## gas-phase reaction SiH3(iBu) → SiH2 + isobutane
transition-state theory on CCSD(T)//PBE0-D3(BJ) results
remark: not checked against measurements
log10(k∞/s⁻¹) at 200 °C: -18.5
log10(k∞/s⁻¹) at 300 °C: -12.9
log10(k∞/s⁻¹) at 400 °C: -9.0

## gas-phase reaction ZnH(OEt) → ZnH2 + MeCHO
transition-state theory on CCSD(T)//PBE0-D3(BJ) results
remark: not checked against measurements
log10(k∞/s⁻¹) at 200 °C: -2.7
log10(k∞/s⁻¹) at 300 °C: 0.1
log10(k∞/s⁻¹) at 400 °C: 2.1

## gas-phase reaction Sc(iBu)3 → ScH(iBu)2 + Me2C=CH2
transition-state theory on PBE0-D3(BJ) results
remark: not checked against measurements; the saddle lies below the separated products
log10(k∞/s⁻¹) at 200 °C: 5.6
log10(k∞/s⁻¹) at 300 °C: 6.9
log10(k∞/s⁻¹) at 400 °C: 7.9

## gas-phase reaction Ti(NEtMe)(OMe)3 → Ti(NHMe)(OMe)3 + C2H4
transition-state theory on CCSD(T)//PBE0-D3(BJ) results
remark: not checked against measurements
log10(k∞/s⁻¹) at 200 °C: -17.5
log10(k∞/s⁻¹) at 300 °C: -12.1
log10(k∞/s⁻¹) at 400 °C: -8.3